First-principles data

homogeneous gas-phase protolytic reaction between ZrHF3 and H2 producing ZrH2F2 and HF / collision-limit rate theory on ωB97M-V//ωB97X-D3(BJ) (remark: this method missed its lab check on rates; no saddle was found, and the real rate may be far lower) / log₁₀ of an upper limit to the reaction efficiency per collision at 100 °C in the high-pressure limit: -29.9 / log₁₀ of an upper limit to the reaction efficiency per collision at 200 °C in the high-pressure limit: -23.5 / log₁₀ of an upper limit to the reaction efficiency per collision at 300 °C in the high-pressure limit: -19.3 / log₁₀ of an upper limit to the reaction efficiency per collision at 400 °C in the high-pressure limit: -16.3